ωB97X-D3(BJ) run on prereaction complex for gas-phase formation of Cu(OOH) and HI from CuI and H2O2 by protonolysis, singlet finished: separation of the hydrogen and iodine atoms between which the reaction forms a bond = 4.86 angstrom, Mayer bond order of the H–I bond formed in the reaction = 0.00
ωB97X-D3(BJ) run on the transition state of the gas-phase protolysis TaI5 + CH3CH2OH → Ta(CH3CH2O)I4 + HI, singlet path finished: incipient H–I bond distance = 1.74 angstrom, forming-bond H-I Mayer BO = 0.71
ωB97X-D3(BJ) run on intermediate of the gas-phase protolysis TaI5 + (CH3)2NNH2 → Ta(CH3N(CH3)NH)I4 + HI, singlet, whose only reacting bonds are the old H-N and the new Ta-N finished: separation of the hydrogen and iodine atoms between which the reaction forms a bond = 2.12 angstrom, Mayer bond order of the H–I bond formed in the reaction = 0.55
ωB97X-D3(BJ) run on the reactant complex of the gas-phase protolysis HfI4 + CH3CH(CH3)OH → Hf(CH3CH(CH3)O)I3 + HI, singlet finished: separation of the hydrogen and iodine atoms between which the reaction forms a bond = 2.77 angstrom, Mayer bond order of the H–I bond formed in the reaction = 0.04
ωB97X-D3(BJ) run on the transition state of the gas-phase addition RuOF4 + HI → Ru(OH)F4I, singlet path (remark: spin-contaminated) finished: H-I distance (breaking bond) = 1.86 angstrom, bond order (Mayer) of the H–I bond undergoing cleavage = 0.55, incipient Ru–I bond distance = 2.77 angstrom, forming-bond Ru-I Mayer BO = 0.86, incipient H–O bond distance = 1.24 angstrom, forming-bond H-O Mayer BO = 0.38
ωB97X-D3(BJ) run on the reactant complex of the gas-phase silylation CuI + SiHCl3 → Cu(SiCl3) + HI, singlet finished: separation of the hydrogen and iodine atoms between which the reaction forms a bond = 4.29 angstrom, Mayer bond order of the H–I bond formed in the reaction = 0.00